CoLu (Pm3̄m); HSE06; theoretical band-gap energy: 0.00 eV
scheelite zirconium germanate, +6.75% [100]/[001] shear strain; HSE06; theoretical band-gap energy: 5.78 eV
Li3BiO4 (I-42m); DD-r2SCANH; theoretical band-gap energy: 3.87 eV
Zn₂PdCa₂ (Immm); HSE06; theoretical band-gap energy: 0.00 eV
SnHfSe₂Te₂ (P3m1), under 1.5 GPa pressure; r2SCAN; theoretical band-gap energy: 0.00 eV
AgSc₅S₈ (F4̄3m), (111) in-plane biaxial strain of -0.5%; revPBE0; theoretical band-gap energy: 3.18 eV
C₂H₆Cd (P2₁/c); HSE06+D3; theoretical band-gap energy: 4.86 eV
Co₂YSi₂ (I4/mmm), under 10 GPa pressure; HSE06; theoretical band-gap energy: 0.00 eV
CdFe₄Ta (F4̄3m); HISS; theoretical band-gap energy: 0.00 eV
Al₃Ga₅N₇As (P3m1); HSE06; theoretical band-gap energy: 0.00 eV
TaTi₅ (P6̄2m), uniaxial strain ∥ [0001]: +2.4%, transverse dimensions constant; mTASK; theoretical band-gap energy: 0.00 eV
Fe3Al2Ga (P-3m1); r2SCAN; theoretical band-gap energy: 0.00 eV
BeNaSb (P4/nmm), same cell size and shape as NaBeAs; PBEsol; theoretical band-gap energy: 0.30 eV
Ba2Zr2O5 (P4/mmm); LDA; theoretical band-gap energy: 0.00 eV
BaVI4 (P2/m), spins 120° spiral; LDA; theoretical band-gap energy: 0.77 eV
In₄AgTa₅ (P4/mmm); HSE06; theoretical band-gap energy: 0.00 eV
BaLaCuS2Se (Cmcm); r2SCANh; theoretical band-gap energy: 2.15 eV
LiNbCoAl (P-43m); HSE06; theoretical band-gap energy: 0.00 eV
ZnSnTe₂ (P6₃mc); LDA; theoretical band-gap energy: 0.18 eV
C2H6Cl5SeTa (Cmc21); r2SCAN+D3(BJ); theoretical band-gap energy: 2.51 eV
ZrHfBa₂Sb₄ (P2/m); HSE06; theoretical band-gap energy: 0.00 eV
Bi₃La₄Te (P2/c), (100) in-plane biaxial strain of +0.5%; PBEsol; theoretical band-gap energy: 0.00 eV
AgAuS (Ima2); rev-vdW-DF2; theoretical band-gap energy: 0.19 eV
Mg3Zn2STe4 (R3m), on the lattice of Cd3Zn2STe4; HISS; theoretical band-gap energy: 1.98 eV